Simulation summary

According to PBEsol+DMFT, the Mn_Si defect in A15 Nb3Si (doped with 12.5% manganese) has a largest lasting moment of a d shell in the paramagnet of 0.506 μB and a largest instantaneous moment of a d shell of 2.292 μB. At the PBEsol+DMFT level, the (001) Cr6Rh5Pt surface [#71] (d_slab = 11.2 Å) shows a largest lasting moment of a d shell in the paramagnet of 3.636 μB and a largest instantaneous moment of a d shell of 3.874 μB. According to PBEsol+DMFT, MnCo3Al2 [#123] has a largest lasting moment of a d shell in the paramagnet of 3.360 μB and a largest instantaneous moment of a d shell of 3.561 μB. According to PBEsol+DMFT, the Al_Co defect in TiCo [#221] (substituted fraction x = 1/16) has a largest lasting moment of a d shell in the paramagnet of 0.494 μB and a largest instantaneous moment of a d shell of 1.628 μB. At the PBEsol+DMFT level, a neutral B interstitial in CaFe4Al8 [C2/m] (26-atom cell) shows a largest lasting moment of a d shell in the paramagnet of 1.012 μB and a largest instantaneous moment of a d shell of 1.910 μB. According to PBEsol+DMFT, the Ti_In defect (site 2 of 5) in In5AlP2As4 [#156] (doped with 20% titanium) has a largest lasting moment of a d shell in the paramagnet of 0.561 μB and a largest instantaneous moment of a d shell of 1.586 μB. According to PBEsol+DMFT, NiTa2S6 [#12] has a largest lasting moment of a d shell in the paramagnet of 0.014 μB, a largest instantaneous moment of a d shell of 0.982 μB and a mass enhancement of the quasiparticles of 1.024. According to PBEsol+DMFT, the Mo_Te⁰ defect in W3MoS6Te2 [#187] (36 atoms per supercell) has a largest lasting moment of a d shell in the paramagnet of 0.473 μB and a largest instantaneous moment of a d shell of 1.811 μB. At the PBEsol+DMFT level, Mn substituting for Si (site 2 of 4) in 8H-SiC [P63mc] (12.5% Mn) shows a largest lasting moment of a d shell in the paramagnet of 2.202 μB and a largest instantaneous moment of a d shell of 2.726 μB. At the PBEsol+DMFT level, Ti2VC3 [#139] shows a largest lasting moment of a d shell in the paramagnet of 0.158 μB and a largest instantaneous moment of a d shell of 1.721 μB. According to PBEsol+DMFT, CuMo7N8 [#156] (distant dopant pair) has a largest lasting moment of a d shell in the paramagnet of 0.152 μB and a largest instantaneous moment of a d shell of 1.682 μB. At the PBEsol+DMFT level, a (010)-oriented film of HfCo6Zn5 (roughly 12 Å in thickness, a {110} face of the cubic parent, outermost zinc substituted with indium) shows a largest lasting moment of a d shell in the paramagnet of 0.368 μB, a largest instantaneous moment of a d shell of 1.415 μB and a mass enhancement of the quasiparticles of 1.630. According to PBEsol+DMFT, Co3Pd2 [#156] has a largest lasting moment of a d shell in the paramagnet of 1.684 μB and a largest instantaneous moment of a d shell of 1.917 μB. At the PBEsol+DMFT level, MgZr3Ir2NiGa2 [Amm2] shows a largest lasting moment of a d shell in the paramagnet of 0.035 μB, a largest instantaneous moment of a d shell of 0.964 μB and a mass enhancement of the quasiparticles of 1.028. At the PBEsol+DMFT level, the (101) ScCr2Ga4 surface [#139] (d_slab = 11.8 Å) (remark: doubtful: the result may owe much to the strain of another method's geometry) shows a largest lasting moment of a d shell in the paramagnet of 3.863 μB and a largest instantaneous moment of a d shell of 4.037 μB. At the PBEsol+DMFT level, γ-Ti3O5 shows a largest lasting moment of a d shell in the paramagnet of 0.422 μB and a largest instantaneous moment of a d shell of 1.336 μB.